Computed values

| Formula | Case | Method | Remark | Result |
|---|---|---|---|---|
| the reaction Si2H6* → 2 SiH3* on Si-terminated NiSi2(111) precovered with 3.3 acac per nm² | 1.54 nm² cell, acac: acetylacetonate | harmonic transition-state theory on rev-vdW-DF2 | this method missed its lab check on clean surfaces' barriers | log10 of the forward rate coefficient in s⁻¹ at 200 °C -3.1; log10 of the forward rate coefficient in s⁻¹ at 300 °C -0.8; log10 of the forward rate coefficient in s⁻¹ at 400 °C 0.8; common logarithm of the rate constant of the back reaction in s⁻¹ per site, at 300 °C and unit coverages -5.1; log10 of the reactive sticking probability at 300 °C, assuming no blocking by the layer -13.4 |
| the reaction SiH* → H* + Si* on Mo(110) precovered with 10.7 F per nm² | 1.12 nm² cell | harmonic transition-state theory on rev-vdW-DF2 | this method missed its lab check on clean surfaces' barriers; the layer rearranges into a higher form than its reference, and a lower one may exist; the layer has a lower arrangement that the search missed; the saddle is mainly another motion than the bond's breaking | log10 of the forward rate coefficient in s⁻¹ at 200 °C 10.7; log10 of the forward rate coefficient in s⁻¹ at 300 °C 11.1; log10 of the forward rate coefficient in s⁻¹ at 400 °C 11.4; common logarithm of the rate constant of the back reaction in s⁻¹ per site, at 300 °C and unit coverages 9.9 |
| the reaction CH3CH2CH2CH2* → CH3CH2CHCH2* + H* on Ir(111) | - | harmonic transition-state theory on optB88-vdW//rev-vdW-DF2 | the same calculation in rev-vdW-DF2 missed its lab check on barriers | log10 of the forward rate coefficient in s⁻¹ at 200 °C 8.2; log10 of the forward rate coefficient in s⁻¹ at 300 °C 9.0; log10 of the forward rate coefficient in s⁻¹ at 400 °C 9.6; common logarithm of the rate constant of the back reaction in s⁻¹ per site, at 300 °C and unit coverages 6.6 |
| reaction CCC* → C2* + C* on the Si-terminated tetragonal MoSi2(112) surface | - | harmonic transition-state theory on RPBE//rev-vdW-DF2 | the surface itself rearranges | log10 of the forward rate coefficient in s⁻¹ at 200 °C -6.3; log10 of the forward rate coefficient in s⁻¹ at 300 °C -2.9; log10 of the forward rate coefficient in s⁻¹ at 400 °C -0.6; common logarithm of the rate constant of the back reaction in s⁻¹ per site, at 300 °C and unit coverages 6.7 |
| CCH2CH2CCCHCHC* → CCH2CH2C* + CCHCHC* on Ru(0001) | - | harmonic transition-state theory on rev-vdW-DF2 | this method missed its lab check on barriers | log10 of the forward rate coefficient in s⁻¹ at 200 °C 6.0; log10 of the forward rate coefficient in s⁻¹ at 300 °C 7.3; log10 of the forward rate coefficient in s⁻¹ at 400 °C 8.2; common logarithm of the rate constant of the back reaction in s⁻¹ per site, at 300 °C and unit coverages 2.7 |
| AlH(CH3)2Br* → AlH(CH3)Br* + CH3* on Al-terminated Al3Ta(110) | - | harmonic transition-state theory on rev-vdW-DF2 | this method missed its lab check on barriers; the barrier may be too low, as DFT didn't follow the whole path | log10 of the forward rate coefficient in s⁻¹ at 200 °C 6.1; log10 of the forward rate coefficient in s⁻¹ at 300 °C 7.0; log10 of the forward rate coefficient in s⁻¹ at 400 °C 7.6; common logarithm of the rate constant of the back reaction in s⁻¹ per site, at 300 °C and unit coverages 3.6 |
| SiHCl3* -> SiHCl2* + Cl* on IrSi(011) with Si termination, in the b < a < c setting | - | harmonic transition-state theory on optB88-vdW//rev-vdW-DF2 | the same calculation in rev-vdW-DF2 missed its lab check on barriers; the path may rise further; only an estimate, as no saddle converged | log10 of the forward rate coefficient in s⁻¹ at 200 °C 10.4; log10 of the forward rate coefficient in s⁻¹ at 300 °C 10.7; log10 of the forward rate coefficient in s⁻¹ at 400 °C 10.9; common logarithm of the rate constant of the back reaction in s⁻¹ per site, at 300 °C and unit coverages -2.6; log10 of the reactive sticking coefficient at 300 °C -0.8 |
| the reaction Al(CH3)2Cl* + CoCl2* → Al(CH3)2Cl2* + CoCl* on Al/Co-terminated CoAl(110) | - | harmonic transition-state theory on RPBE//rev-vdW-DF2 | close to its periodic image, so may depend on the cell's size; only an estimate, as no saddle converged | log10 of the forward rate coefficient in s⁻¹ per surface site at 200 °C, for unit coverages of the reactants 10.2; log10 of the forward rate coefficient in s⁻¹ per surface site at 300 °C, for unit coverages of the reactants 10.5; log10 of the forward rate coefficient in s⁻¹ per surface site at 400 °C, for unit coverages of the reactants 10.8 |
| the reaction Ti(N(CH3)2)* + H* → Ti* + HN(CH3)2* on Si/Ti-terminated C54-TiSi2(131) (axes a < b < c) | - | harmonic transition-state theory on optB88-vdW//rev-vdW-DF2 | the same calculation in rev-vdW-DF2 missed its lab check on barriers | log10 of the forward rate coefficient in s⁻¹ per surface site at 200 °C, for unit coverages of the reactants -1.3; log10 of the forward rate coefficient in s⁻¹ per surface site at 300 °C, for unit coverages of the reactants 1.2; log10 of the forward rate coefficient in s⁻¹ per surface site at 400 °C, for unit coverages of the reactants 2.9; common logarithm of the rate constant of the back reaction in s⁻¹ per site, at 300 °C and unit coverages 6.0 |
| SiI2* -> SiI* + I* on PtSi(011) with Si termination, in the b < a < c setting | - | harmonic transition-state theory on r2SCAN+rVV10//rev-vdW-DF2 | the same calculation in rev-vdW-DF2 missed its lab check on barriers | log10 of the forward rate coefficient in s⁻¹ at 200 °C 12.2; log10 of the forward rate coefficient in s⁻¹ at 300 °C 12.2; log10 of the forward rate coefficient in s⁻¹ at 400 °C 12.2; common logarithm of the rate constant of the back reaction in s⁻¹ per site, at 300 °C and unit coverages 6.6; log10 of the reactive sticking coefficient at 300 °C 0.0 |
| surface reaction CH3CH2CHC* → CH3CHCHC* + H* on the Al-terminated γ-TiAl(110) surface | - | harmonic transition-state theory on RPBE//rev-vdW-DF2 | - | log10 of the forward rate coefficient in s⁻¹ at 200 °C 3.0; log10 of the forward rate coefficient in s⁻¹ at 300 °C 4.7; log10 of the forward rate coefficient in s⁻¹ at 400 °C 6.0; common logarithm of the rate constant of the back reaction in s⁻¹ per site, at 300 °C and unit coverages 3.2 |
| surface reaction SiI2CH2CHCH2_ads → SiICH2CHCH2_ads + I_ads on NiSi(111), Ni/Si termination | - | harmonic transition-state theory on optB88-vdW//rev-vdW-DF2 | the same calculation in rev-vdW-DF2 missed its lab check on barriers | log10 of the forward rate coefficient in s⁻¹ at 200 °C 11.7; log10 of the forward rate coefficient in s⁻¹ at 300 °C 11.9; log10 of the forward rate coefficient in s⁻¹ at 400 °C 12.1 |
| the reaction AlCpCl* → AlCl* + (Cp)* on Al/Rh-terminated RhAl(110) | - | harmonic transition-state theory on rev-vdW-DF2 | this method missed its lab check on barriers | log10 of the forward rate coefficient in s⁻¹ at 200 °C 10.4; log10 of the forward rate coefficient in s⁻¹ at 300 °C 11.0; log10 of the forward rate coefficient in s⁻¹ at 400 °C 11.3; common logarithm of the rate constant of the back reaction in s⁻¹ per site, at 300 °C and unit coverages 10.4 |
| elementary step RhI3* + * → RhI2* + I* on Rh(111) | - | harmonic transition-state theory on rev-vdW-DF2 | this method missed its lab check on barriers | log10 of the forward rate coefficient in s⁻¹ at 200 °C 10.0; log10 of the forward rate coefficient in s⁻¹ at 300 °C 10.5; log10 of the forward rate coefficient in s⁻¹ at 400 °C 10.8; common logarithm of the rate constant of the back reaction in s⁻¹ per site, at 300 °C and unit coverages 10.3; log10 of the reactive sticking coefficient at 300 °C 0.0 |
| the reaction AlClI3* → AlClI2* + I* on Al/Ni-terminated NiAl(110) | - | harmonic transition-state theory on RPBE//rev-vdW-DF2 | an adsorbate has partly split; the saddle has no imaginary mode on a rigid slab | log10 of the forward rate coefficient in s⁻¹ at 200 °C 12.3; log10 of the forward rate coefficient in s⁻¹ at 300 °C 12.3; log10 of the forward rate coefficient in s⁻¹ at 400 °C 12.3 |
| the reaction Cu(C2H5)* + H* → Cu* + C2H6* on Al-terminated θ-CuAl2(001) | - | harmonic transition-state theory on r2SCAN+rVV10//rev-vdW-DF2 | the same calculation in rev-vdW-DF2 missed its lab check on barriers; a lower minimum lies just before the saddle | log10 of the forward rate coefficient in s⁻¹ per surface site at 200 °C, for unit coverages of the reactants 6.8; log10 of the forward rate coefficient in s⁻¹ per surface site at 300 °C, for unit coverages of the reactants 7.8; log10 of the forward rate coefficient in s⁻¹ per surface site at 400 °C, for unit coverages of the reactants 8.6 |